DFT results

the dissociation step *CCCHCO → *CHCC + *CO on the (100) facet of Ir was studied in harmonic transition-state theory on RPBE//rev-vdW-DF2, where its log10 k_fwd (s⁻¹) at 200 °C equals 5.4, its log10 k_fwd (s⁻¹) at 300 °C equals 6.9, its log10 k_fwd (s⁻¹) at 400 °C equals 7.9 and its log10 of the reverse rate coefficient in s⁻¹ per surface site at 300 °C, for unit coverages of the reacting species equals 1.7. Within harmonic transition-state theory on RPBE//rev-vdW-DF2, the reaction Ni(dmap)2* → Ni(CH3N(CH3)CH2C(CH3)O)(dmap)* + H* on Al/Ni-terminated NiAl(110) precovered with 12.2 Al per nm² (1.64 nm² cell, dmap: 1-dimethylamino-2-propoxide) (remark: only an estimate, as no saddle converged; may be too fast, as any rise to the separated fragments isn't counted; further bonds break past the saddle) is found to have a log10 k_fwd (s⁻¹) at 200 °C of 1.7, a log10 k_fwd (s⁻¹) at 300 °C of 3.9, a log10 k_fwd (s⁻¹) at 400 °C of 5.5 and a common logarithm of the reaction probability per molecule striking the surface from the gas at 300 °C of -9.8.